At the r2SCAN meta-GGA level, orthorhombic Ba<sub>3</sub>Y (#65) shows a calculated energy band gap of 0.00 eV.

According to HSE06 hybrid DFT, tetragonal MgGa<sub>2</sub>SnN<sub>4</sub> (#121) has a calculated energy band gap of 2.41 eV.

According to MN15-L, orthorhombic TaVNi<sub>6</sub> (#65) (+3% [100] uniaxial strain) has a calculated energy band gap of 0.00 eV.

At the r2SCAN meta-GGA level, monoclinic ordered Ge<sub>0.5</sub>Sn<sub>0.5</sub>O<sub>2</sub> (#14) shows a calculated energy band gap of 1.92 eV.